Ti6Ga2N (P4/mmm, no. 123); r2SCAN; electric field gradient Vzz at Ga: -0.03 ×10²¹ V/m²; electric field gradient Vzz at N: 0.61 ×10²¹ V/m²; asymmetry parameter of the electric field gradient at N: 0.00; N quadrupolar coupling constant CQ (absolute value): 0.299 MHz; N NQR frequency ν_NQR (highest line): 0.224 MHz
K4CeSm3S8 (R-3m, no. 166); r2SCAN+rVV10; electron eff. mass (ab plane): 0.62 m0; electron effective mass along c: 0.78 m0
Li2IrPtCd2In2 (P-4m2, no. 115); r2SCAN; ε2^inter(3 eV): 9.0; ε2^inter(5 eV): 4.7
C16H10BrNO3 (P-1, no. 2); r2SCAN+rVV10; energy above the convex hull: 275 meV atom⁻¹; atomization energy per atom: 5.36 eV/atom; mass per unit volume: 1.83 g cm⁻³